HSE run on Ca₅Ge₂MgO₂ [Imm2] (remark: doubtful: the cell and its end members may not have kept one structure) finished: mixing enthalpy with respect to Imma Ca₃GeO and Imma Mg₃GeO = 16.68 meV/atom
TPSS run on Ca₃Ge₂Mg₃O₂ [Fmm2] (remark: doubtful: it includes the strain energy of another functional's geometry) finished: mixing enthalpy with respect to Imma Ca₃GeO and Imma Mg₃GeO = 17.86 meV/atom